DFT results

AlH(hfac) adsorbed on Al/Cu-terminated η2-CuAl(001) (axes b < c < a), hfac: hexafluoroacetylacetonate by rev-vdW-DF2 (remark: some starts fell apart, so it may be short-lived) -> shortest adsorbate-to-substrate Al–Cu bond distance 2.38 Å, d_min(Al_ads-Al_surf) 2.90 Å, shortest adsorbate-to-substrate O–Al bond distance 1.91 Å, shortest adsorbate-to-substrate C–Al bond distance 2.17 Å, d(Al–H) in the adsorbate 1.58 Å, largest Al-O bond length inside the adsorbate 1.90 Å